Calculated properties

Ba3Zr2S7 (space group P42/mnm); r²SCAN+rVV10; total magnetic moment per atom: 0.00 Bohr magnetons per atom